Computed values

Within r²SCAN's bands with HSE06's correction to the gap (with spin-orbit coupling), In4S3 [Pnnm] (temperature: 600, carriers: holes, doping: 19) is found to have a theoretical band gap with SOC of 1.03 eV. rhombohedral In2Zn3Te6 [R3, #146] was studied in r²SCAN+U, where its bulk modulus B_0 equals 34 GPa. Within Boltzmann equation in r²SCAN+U, paramelaconite (Cu4O3) (remark: without scattering by spins) is found to have a κ_lat anisotropy ratio (max/min) at room temperature from BTE calculations using r2SCAN with a Hubbard U correction of 1.36, a r2SCAN+U BTE phonon thermal conductivity κ_ph in the direction of poorest heat conduction at room temperature of 12.51 W/(m·K) and an average lattice thermal conductivity at room temperature from the Boltzmann transport equation with r2SCAN+U of 15.49 W/(m·K). CdZn3Te4 [P-43m] was studied in r2SCAN meta-GGA, where its E_form equals -0.56 eV/atom. Within r2SCAN meta-GGA, tetragonal Tc3Ti5 [P4/mmm, #123] is found to have a bulk modulus B_0 of 164 GPa. orthorhombic Zr2Ca3O7 [Cmcm, #63] was studied in HSE06 hybrid DFT, where its theoretical band gap E_g equals 5.04 eV. Within r²SCAN+rVV10, the (1 0 -1) surface of monoclinic NiHf2As [P21/m, #11] (spin-restricted) is found to have a surface formation energy of 1.95 J/m2. The (0 1 1) surface of orthorhombic Ga2CaTe4 [Cccm, #66] was studied in r2SCAN meta-GGA, where its surface formation energy equals 0.18 J/m2. Y2CO [R-3m] was studied in HSE06 hybrid DFT, where its theoretical direct gap E_g^dir equals 0.62 eV. orthorhombic CuHo2KSe4 [Cmcm, #63] was studied in r2SCAN meta-GGA, where its E_form equals -1.76 eV/atom. Within r²SCAN+rVV10, AgZn2InTe4 [I-42m] is found to have a mass density of 5.85 g cm⁻³, an energy relative to the most stable decomposition products of 10 meV per atom and an E_coh per atom of 2.82 eV/atom. chalcopyrite AlCuS2 [I-42d, #122] (temperature: 300, mass of: Al, mass: 69.7) was studied in Boltzmann equation in r²SCAN+rVV10, with Al's mass set to 69.7, where its wave-like tunneling fraction of the lattice thermal conductivity at room temperature from the Boltzmann transport equation in r2SCAN with the mass of one element altered equals 1.35 %, its relative weight of four-phonon processes in the scattering of heat-conducting phonons at room temperature after changing the mass of one atomic species (r2SCAN Boltzmann transport) equals 15.2 %, its phonon mean free path at 50% cumulative lattice thermal conductivity at room temperature (BTE, r2SCAN, one element's mass changed) equals 204.2 nm, its κ_L along a at room temperature (BTE, r2SCAN, one element's mass modified) equals 10.57 W/(m·K), its κ_L along b at room temperature (r2SCAN, phonon BTE, modified mass for one element) equals 10.57 W/(m·K) and its phonon thermal conductivity in the c direction at room temperature from the BTE with r2SCAN force constants and one element assigned a different mass equals 11.22 W/(m·K). Within r²SCAN+rVV10, rhombohedral SnInLi5 [R3m, #160] is found to have a magnetic moment of 0.00 μB per atom. cubic Ga3InAs4 [P-43m, #215] (temperature: 300, mass of: Ga, mass: 137.3) was studied in Boltzmann equation in r²SCAN+rVV10, with Ga's mass set to 137.3, where its directionally averaged κ_L at room temperature from the r2SCAN phonon BTE with one element's mass altered equals 30.84 W/(m·K), its r2SCAN Boltzmann-transport lattice thermal conductivity κ_l along the best-conducting direction at room temperature after mass substitution on one element equals 30.84 W/(m·K), its r2SCAN BTE phonon thermal conductivity κ_ph in the direction of poorest heat conduction at room temperature, with one element assigned a different mass equals 30.84 W/(m·K), its ratio of κ_ph along the most conductive direction to that along the least conductive at room temperature with one element assigned a different mass (Boltzmann transport, r²SCAN meta-GGA) equals 1.00, its orientationally averaged lattice thermal conductivity κ_l at room temperature with monoisotopic elements and mass substitution on one species (Peierls–Boltzmann equation, r2SCAN) equals 31.81 W/(m·K) and its mean relative phonon linewidth at room temperature (BTE, r2SCAN, one element's mass changed) equals 0.80 %. Within AMSET without the carriers' screening of phonons (r²SCAN's bands fitted to HSE06's, with spin-orbit coupling), tetragonal SnAl2Te [I-42d, #122] is found to have an AMSET-predicted Seebeck coefficient α at 600 K for 10¹⁹ cm⁻³ electron doping of -442 μV/K, an electron POP scattering rate at 600 K (undoped crystal) of 30.0 per ps, a polar optical phonon (POP) fraction of intrinsic electron scattering at 600 K of 73 % and an electrical conductivity σ calculated with AMSET for 10¹⁹ cm⁻³ electron doping at 600 K of 127 S/cm. Within r2SCAN meta-GGA, TiPtZn2 [Fm-3m] is found to have an E_form of -0.52 eV/atom.